substitutional H on an O site in amorphous indium tantalum oxide (In/Ta = 5/1), mean over sites; r²SCAN (remark: a learned potential made the glass; not checked against measurements; leaves out levels buried in the valence band, so may be too shallow); E<sub>KS</sub> − E<sub>CBM</sub> for the filled defect level, q = -1: -0.66 eV